Calculations on the point defect $\mathrm{V_{F}}^{0}$ (6-fold site) in Rb$_{2}$KMnF$_{6}$ [I4/m] (30-site supercell, all Δμ = 0 relative to the elemental phases) with r²SCAN+rVV10 (remark: doubtful: it includes the strain energy of another functional's geometry) yield a defect formation enthalpy ΔH$_{f}$ of 4.66 eV. Calculations on the (100) surface of La5Ir2Zn5 [C2/m] (5.7 Å film) with HSE06 yield a work function φ of 2.60 eV. With mBEEF, we obtain for the (10-10) surface of SrLaIn [P63/mmc] (9.7 Å film) (remark: doubtful: it includes the strain energy of another functional's geometry) an E$_{surf}$ of 0.97 J/m². With PBEsol, we obtain for a neutral In vacancy (site 3 of 3) in In5GaP4Sb2 [C222] (24-atom cell, from the pure elements) (remark: doubtful: it relaxed to a cell whose proportions differ from the given one's by over 8%) a defect formation enthalpy ΔH$_{f}$ of 3.13 eV.